First-principles data

We ran HISS on the Se_{i}⁰ defect in Ni5PdSe8 [I-4m2] (28 atoms/cell) and found that its density of states within about 0.4 eV of the Fermi level is 0.353 states/eV per atom. When the Sn_{Ga} defect (next to 8 Ga and 4 Mg) in AlGa6Mg [P4/mmm] (4.17% Sn doping) is calculated with HSE06, the density of states within about 0.4 eV of the Fermi level is 0.332 states/eV per atom. We ran AM05 on the La_{Mg}⁰ defect in PtLaMgGe2 [I-4m2] (25 atoms/cell) and found that its density of states within about 0.4 eV of the Fermi level is 0.294 states/eV per atom. We ran mBEEF on Ag2Au [I4/mmm] and found that its density of states within about 0.4 eV of the Fermi level is 0.267 states/eV per atom.